DFT results

We ran r²SCAN on Na₂Cu₃Ge₄O₁₂ (P-1, No. 2) and found that its stiffness matrix element C44 is 33.9 GPa, its stiffness matrix element C55 is 48.7 GPa, its stiffness matrix element C66 is 42.5 GPa, its stiffness matrix element C14 is -4.8 GPa, its stiffness matrix element C15 is -21.3 GPa and its stiffness matrix element C16 is 28.4 GPa.
We ran r²SCAN on MgMn₃C (P4mm, No. 99) and found that its stiffness matrix element C11 is 199 GPa, its stiffness matrix element C12 is 50.5 GPa, its stiffness matrix element C13 is 37.8 GPa, its stiffness matrix element C33 is 195 GPa, its stiffness matrix element C44 is 72.6 GPa and its stiffness matrix element C66 is 66.4 GPa.